DFT results

trigonal GaIn$_{2}$Te$_{3}$ (space group P$\bar{3}$m1, no. 164) (-2% biaxial strain parallel to (0001)) was studied in DFT (PBEsol), where its average volume per atom equals 27.1 Å³ per atom.
Cu2Al2Te2SeS (space group P1) was studied in DFT (r2SCAN), where its average volume per atom equals 23.4 Å³ per atom.